HF2⁻-mediated Si–N bond breaking in the Si(OH)3-NH2 cluster model of silicon nitride in water (without additional explicit water molecules, etchant 1 mol L⁻¹, associative route) was studied in ωB97M-V/SMD//B3LYP-D4 (remark: this method missed its lab check; with so few waters the separated reactants lie too high, so the etchant seems too reactive), where its Gibbs free energy of the product complex relative to the separated reactants at 25 °C equals -35.3 kJ/mol.